DFT results

Calculations on Ir4CoAl5 (P4/mmm) with PET-OMat-S (machine-learned potential) yield a bulk modulus of 217 GPa.
With SevenNet-0 (machine-learned potential), we obtain for Ca3ScCu3Au (I4/mmm) a bulk modulus of 52 GPa.
With PBEsol, we obtain for Zr4Ti2NbN7 (R-3m) a bulk modulus of 282 GPa.
Calculations on Zr3VS8 (R-3m) with rVV10 yield a bulk modulus of 38 GPa.
With MACE-MPA-0 (machine-learned potential), we obtain for Co2PtNi2Al5 (P4/mmm) a bulk modulus of 184 GPa.
Calculations on Ca6SO2Cl6 (P-31m) with MACE-MPA-0+D3(BJ) (machine-learned potential) yield a bulk modulus of 31 GPa.
Calculations on Au8Al (I4/mmm) with PBEsol yield a bulk modulus of 170 GPa.
With PBEsol, we obtain for Nb8Fe (Fmmm) a bulk modulus of 192 GPa.